DFT results

Q: What does r2SCANh give for triclinic HgMg5S2Se2Te2 [P1]?
A: The volume per atom is 27.5 Å^3/atom.

Task: estimate the PBEsol+D3(BJ) result for rhombohedral AlZnCuBa [R3m].
Answer: volume per atom 22.3 Å^3/atom

Task: estimate the DFT-PBEsol result for In2AlN3 [P-3m1].
Answer: volume per atom 11.1 Å^3/atom

Task: estimate the DFT (LDA) result for tetragonal V2BiLuO8 [I-4m2].
Answer: volume per atom 12.9 Å^3/atom

Task: estimate the SevenNet-0 (machine-learned potential) result for tetragonal Ga2Cu2Ba [I4/mmm].
Answer: volume per atom 21.4 Å^3/atom

Task: estimate the PET-MAD-S 1.6 (machine-learned potential) result for orthorhombic ZnAu2SiS4 [Pmn21].
Answer: volume per atom 21.0 Å^3/atom

Q: What does DFT-r2SCAN give for BaGe2Te3 [P-3m1]?
A: The volume per atom is 32.1 Å^3/atom.

Q: What does DFT-PBEsol give for tetragonal Hf2SrPb2O7 [I4/mmm]?
A: The volume per atom is 14.6 Å^3/atom.

Task: estimate the SevenNet-0 (machine-learned potential) result for hexagonal InAg5 [P-62m].
Answer: volume per atom 18.7 Å^3/atom

Task: estimate the DFT-PBEsol result for Mn3AsTe4 [I-42m] (remark: not the ground state).
Answer: volume per atom 30.5 Å^3/atom

Task: estimate the DFT-PBEsol result for cubic InNiRhHg [F-43m].
Answer: volume per atom 15.7 Å^3/atom

Q: What does DFT-PBEsol give for hexagonal InAlO3 [P63/mmc]?
A: The volume per atom is 11.9 Å^3/atom.

Task: estimate the DFT-HSE06 result for tetragonal MgCaBa [I4mm] (under biaxial strain of +1% in the (110) plane).
Answer: volume per atom 43.6 Å^3/atom

Task: estimate the PET-MAD-S 1.6 (machine-learned potential) result for triclinic In3ZnPTe3Se [P1].
Answer: volume per atom 30.7 Å^3/atom

Task: estimate the PET-OMat-S (machine-learned potential) result for Ga3PSb2 [I-4m2] (at 0.5 GPa).
Answer: volume per atom 26.5 Å^3/atom

Q: What does MACE-MPA-0 (machine-learned potential) give for tetragonal AgIrSc2 [P4/mmm]?
A: The volume per atom is 18.5 Å^3/atom.